First-principles data

Q: What does MS2 give for BaZnPb2 (I4/mmm, #139) (ε_[110] = +1.5%, uniaxial)?
A: The density of states N(E) averaged over approximately EF ± 0.2 eV is 0.490 states/eV per atom.

Task: estimate the PBEsol result for SrCd2Sb2 (P-3m1, #164) (in the unit cell of SrCd2As2).
Answer: C33 109.2 GPa, C44 12.37 GPa, Hill-averaged Poisson ratio 0.393, longitudinal wave velocity of the polycrystalline aggregate 3.919 km/s, transverse acoustic velocity vT in polycrystalline form 1.646 km/s and θD from the mean sound velocity 189.3 K

Q: What does N12 give for InGa3As2Bi2 (Pmm2, #25)?
A: The average volume per atom is 28.6 A^3/atom.

Q: What does PBEsol+D3(BJ) give for Mg6SnAl (P4/mmm, #123) (in the unit cell of Mg6GaAl)?
A: The density of states N(E) averaged over approximately EF ± 0.2 eV is 0.411 states/eV per atom.